Computed values

Compound & Symmetry & System & Theory & Electron effective mass [m_e] \\
\hline
Hf₂ZrSiO₈ & Pmm2 & on the lattice of Hf2ZrTiO8 & GGA-PBE & 0.37 \\